We ran HSE06 on Ca on the Al site (CaAl) in sapphire (Al₂O₃) (charge +1, spin 1, about C1 symmetry, nucleus: Al with 6 O at 1.80 to 2.05 Å, 2.0 Å from the atom with the most spin, mean of 2 alike) (remark: the isotropic part lacks core polarization) and found that its ²⁷Al isotropic hyperfine coupling constant is -7.49 MHz and its ²⁷Al dipolar hyperfine coupling b (A∥ = a_iso + 2b) is -0.31 MHz.

We ran HSE06 on a B–vacancy defect pair (BAl–VAl) in AlN (charge -1, spin 1, about C1 symmetry, nucleus: Al with 4 N at 1.87 to 1.93 Å, 4.55 Å from the atom with the most spin) (remark: the isotropic part lacks core polarization) and found that its ²⁷Al isotropic hyperfine coupling constant is -13.7 MHz and its ²⁷Al dipolar hyperfine coupling b (A∥ = a_iso + 2b) is 0.44 MHz.

We ran r²SCAN on HSE06 geometries on the Al–vacancy pair (AlC–VC) in diamond (C) (charge -1, spin 1, about D3d symmetry, nucleus: Al with 6 C at 2.02 Å, part of the defect, 2.02 Å from the atom with the most spin) (remark: the isotropic part lacks core polarization) and found that its ²⁷Al isotropic hyperfine coupling constant is -65.1 MHz and its ²⁷Al dipolar hyperfine coupling b (A∥ = a_iso + 2b) is 1.03 MHz.

We ran r²SCAN on HSE06 geometries on an Al–Al defect pair (AlZr–AlZr) in ordered Hf₀.₅Zr₀.₅O₂ (Pc, No. 7) (polar orthorhombic phase, Hf and Zr in alternate (001) planes, charge -1, spin 1/2, about C1 symmetry, nucleus: Al with 6 O at 1.87 to 2.04 Å, part of the defect, 1.87 Å from the atom with the most spin) (remark: this charge is never the stable one; the isotropic part lacks core polarization) and found that its ²⁷Al isotropic hyperfine coupling constant is -27.4 MHz and its ²⁷Al dipolar hyperfine coupling b (A∥ = a_iso + 2b) is 1.14 MHz.